{"compound": "Si on the Mo site at the tetragonal MoSi₂(110)‖bcc Ta(110) coincidence interface", "system": "antisite density one per 1.06 nm², 3:7 coincidence cell, 24.7° rotation, Ta strained by 1.4% and -3.1%", "method": "r2SCAN", "remark": "not checked against measurements; an idealized interface, with no sites tried inside the Ta; the conductor would break within itself first", "free-surface segregation energy from a substitutional site in bulk MoSi2 (negative if bound) (antisite atom on the MoSi2 fracture surface) [eV]": -4.46}
{"compound": "P substituting for Si at the coincidence interface of tetragonal MoSi2(110) with Ta-terminated WC-type TaN(0001)", "system": "one solute atom per 0.71 nm², matched at 4:9 surface cells, rotated by 0.1°, TaN strained by 2.8% and 2.5%", "method": "r2SCAN", "remark": "not checked against measurements; an idealized interface, with no sites tried inside the TaN; the host has moments that may be an artifact; the conductor would break within itself first", "free-surface segregation energy from a substitutional site in bulk MoSi2 (negative if bound) (solute on the TaN fracture surface) [eV]": -1.99}
{"compound": "tetragonal MoSi₂(110) ∥ α-quartz SiO₂(0001) (O-terminated) coincidence interface with Mn on an Si site", "system": "interfacial solute density of one atom per 1.59 nm², 9:7 surface cells in coincidence at 19°, SiO₂ side strained by 4.4% and 4%", "method": "r2SCAN", "remark": "not checked against measurements; an idealized interface, with no sites tried inside the SiO2; the partner has distorted; the fracture surfaces are metastable; a lower, rearranged form isn't counted; the conductor would break within itself first; the bare oxygen-rich face may have a lower form", "free-surface segregation energy from a substitutional site in bulk MoSi2 (negative if bound) (solute on the MoSi2 fracture surface) [eV]": -1.53}
{"compound": "substitutional Cl on an Mo site at the coincidence interface between tetragonal MoSi₂(110) and Ru(0001)", "system": "areal solute density 1/1.24 nm⁻², commensurate 7:19 surface cells, θ = 4.2°, ε(Ru) = 1.6%, 1.3%", "method": "r2SCAN", "remark": "not checked against measurements; an idealized interface, with no sites tried inside the Ru; the conductor would break within itself first", "free-surface segregation energy from a substitutional site in bulk MoSi2 (negative if bound) (solute on the MoSi2 fracture surface) [eV]": -6.71}
{"compound": "Co substituting for Mo at the coincidence interface of tetragonal MoSi₂(110) with Si-terminated 3C-SiC(111)", "system": "interfacial solute density of one atom per 0.71 nm², 4:9 surface cells in coincidence at 0.1°, SiC side strained by -2% and -2.3%", "method": "r2SCAN", "remark": "not checked against measurements; an idealized interface, with no sites tried inside the SiC; includes a transfer of charge that parted faces wouldn't have", "free-surface segregation energy from a substitutional site in bulk MoSi2 (negative if bound) (solute on the SiC fracture surface) [eV]": 0.09}